DFT results

[r²SCAN] KCrO2 (P63/mmc): K0 = 128 GPa
[the study of adsorption in HSE06 (starting from r2SCAN's structures)] Ga₄GeSb₂Te(110) slab (No. 82), slab: large (remark: at this coverage): hydrogen adsorption energy calculated with the HSE06 hybrid functional = 0.06 eV
[HSE] Sr₂ZnN₂ (No. 139): theoretical band-gap energy = 1.7 eV
[GGA-PBEsol] W₇Mo (No. 229): density = 18.34 g/cm^3, energy relative to the most stable decomposition products = 8 meV per atom, DOS at EF = 0.43 per eV per atom
[r2SCANh] Cu₁₆In₈Al₇SbSe₁₆S₁₆ (No. 1), no spin: density = 4.84 g/cm^3
[r²SCAN] Ag2P2O7 (C2/m): K0 = 86 GPa
[r2SCAN+rVV10] WGa₃₁Sb₈As₂₄ (No. 8): formation energy from the elements = -0.3 eV atom⁻¹
[r²SCAN] LaTh₄N₅ (No. 87): density = 10.80 g/cm^3, energy relative to the most stable decomposition products = 11 meV per atom, cohesive energy = 6.87 eV atom⁻¹, DOS at EF = 0.41 per eV per atom
[r²SCAN] Cr2B (I4/mcm), dilute Ti solute: solution energy of Ti = -0.30 eV, solution energy of Ti at the solubility limit = 1.35 eV, ΔV_rel(Ti) = 4.8 Å3
[r²SCAN] MoGe (No. 198): density = 9.11 g/cm^3, energy relative to the most stable decomposition products = 73 meV per atom, cohesive energy = 4.82 eV atom⁻¹, DOS at EF = 0.67 per eV per atom
[r²SCAN] PbZr₂TiO₈ (No. 3): formation energy from the elements = -2.9 eV atom⁻¹
[the study of adsorption in HSE06+D4 (starting from r2SCAN's structures)] Ca3AlSb3 (Pnma), (100) surface: ΔE_ads(CO) at the HSE06-D4 level = -0.48 eV
[r2SCAN+rVV10] SrInBi₂ (No. 129): weighted surface energy of the Wulff shape = 0.395 J/m2, Wulff shape flatness = 1, crystal elongation from the Wulff construction = 1.15, sphericity Ψ of the equilibrium particle shape = 0.93, formation energy ΔEf for a 5 nm crystallite = -0.384 eV atom⁻¹
[r²SCAN] MoCoB (Pnma), (013) surface, no spin: workfunction = 4.6 eV
[band alignment (HSE06, as a correction to r2SCAN)] Ruddlesden-Popper barium orthostannate(001) slab: HSE06 electron injection barrier from cubic SiC = 3.99 eV, HSE06 hole injection barrier from cubic SiC = -1.85 eV, minimum band offset relative to cubic SiC at the most stable surface (HSE06) = -1.85 eV
[the study of a defect (r2SCAN, against HSE06's band edges)] Y3InO6 (R-3), interstitial Be: formation energy of the defect with the Fermi level at mid-gap, under growth conditions that favour it = 1.70 eV, energy to form the interstitial from its elemental reservoir at a mid-gap Fermi level = -1.19 eV
[the study of adsorption in HSE06+D4 (starting from r2SCAN's structures)] Ag₂ZnSiO₄(010) slab (No. 7): ΔE_ads(CO) at the HSE06-D4 level = -0.63 eV
[r²SCAN] PrAgGe (No. 186) (remark: 4f moments left out): net spin moment = 0.0 Bohr magnetons per atom
[r²SCAN] CsPdAs (No. 71): γ (most stable face and termination) = 0.15 J/m2, electron work function for the energetically most favorable surface orientation and termination = 1.87 eV
[r²SCAN] Ru2VGa (Fm-3m): K0 = 261 GPa
[HSE] Sr2ScSbO6 (P21/c): low-frequency dielectric constant = 20 [observed: Sr2ScSbO6 (tetragonal): static permittivity = 12.5 (at 1 MHz)]
[r²SCAN] NiZr₂S₄(111) slab (No. 12): workfunction = 4.4 eV
[the study of a defect (r2SCAN+rVV10, against HSE06's band edges)] hexagonal GeSb4Te7 (P-3m1), interstitial Mg: formation energy of the defect with the Fermi level at mid-gap, under growth conditions that favour it = 1.44 eV, energy to form the interstitial from its elemental reservoir at a mid-gap Fermi level = -0.47 eV
[DFT-LDA] LaNi₄Si (No. 65): K0 = 166 GPa